SnPt₄ (Imma, orthorhombic), (001) surface, film 7.3 angstroms in thickness by r²SCAN -> average DOS within approximately ±0.2 eV of the Fermi level 0.983 states/eV per atom
CaCsN₃O₆ (R3, rhombohedral), neutral vacancy on the Ca sublattice, 44-atom simulation cell by r2SCANh -> calculated largest gap near E_F 2.302 eV, calculated E_LUMO − E_HOMO 0.773 eV, total magnetic moment per cell 2 μ_B, largest on-site spin moment 0.164 μ_B
SnZnAg₂S₃Te (P1, triclinic), As incorporated on the Te sublattice, substituted fraction x = 1/4 by r²SCAN -> total magnetic moment per cell 1 μ_B, largest on-site spin moment 0.287 μ_B
Ga₅ZnO₈ (I4̄m2, tetragonal), neutral H in an interstitial position, 28-atom simulation cell by LDA -> average DOS within approximately ±0.4 eV of the Fermi level 0.049 states/eV per atom
hcp aluminium, substitutional As, substituted fraction x = 1/36 by PET-MAD-S 1.6 (machine-learned potential) -> ΔE_sub 0.7 eV
Co2N (Pnnm), (100) surface, 10.6 Å film by TASK (remark: doubtful: the average over energy may be far from the value at the Fermi level itself, and can even change the other way) -> average DOS within approximately ±0.2 eV of the Fermi level 0.881 states/eV per atom
ordered PtSn₀.₂₅Ge₀.₇₅Se (P1, triclinic) by LDA (remark: doubtful: it includes the strain energy of another functional's geometry) -> formation energy from the elements -0.5 eV/atom
PtSnHfSe₆ (R3, rhombohedral) by rVV10 (remark: doubtful: the gap is so narrow that the bands may be inverted) -> harmonic average of the effective mass of holes over crystal directions 0.336 m0
Pd₃W (I4/mmm, tetragonal), (100) surface, film 5.8 angstroms in thickness by MACE-MPA-0 (machine-learned potential) -> surface energy γ 2.1 J/m²
Pt₂ZrSe₄Te₂ (Cm, monoclinic), ultrathin sheet, 1L nanosheet by r2SCAN+D3(BJ) (remark: doubtful) -> CBM depth below vacuum 4.8 eV
AlCo₂Ru, (110) thin film, ca. 8 Å thick, outermost aluminum exchanged for gallium by PBEsol+DMFT -> highest long-lived on-site d-electron moment in the paramagnetic (PM) phase 1.025 μ_B, largest equal-time local magnetic moment of any d shell 1.635 μ_B, QP mass enhancement 2.645
GaRuSr (P4/nmm, tetragonal), (101) surface, film 7.5 angstroms in thickness by PBEsol (remark: doubtful) -> average DOS within approximately ±0.2 eV of the Fermi level 0.537 states/eV per atom
ordered Cd₀.₂Hg₀.₈S₀.₄Se₀.₆ (I4̄m2, tetragonal) by r²SCAN -> formation energy from the elements -0.3 eV/atom
GaZr₄PN₂ (P6̄m2, hexagonal), (112̄0) surface, film 5.0 angstroms in thickness by HSE06 -> average DOS within approximately ±0.2 eV of the Fermi level 0.267 states/eV per atom
SnCu₃Sb (P2₁/m, monoclinic) by HSE06 -> V/N 17 Å3/atom
Nb₄Si₄Bi₃Sb (I4mm, tetragonal) by r²SCAN -> crystallographic density D_x 8.866 g/cm3, mean nearest-neighbor separation 2.731 Å, lattice parameter a 5.244 Å, c-axis lattice parameter 16.79 Å, Sb–neighbour distance averaged over the 9 closest atoms 3.138 Å, Bi–neighbour distance averaged over the 9 closest atoms 3.135 Å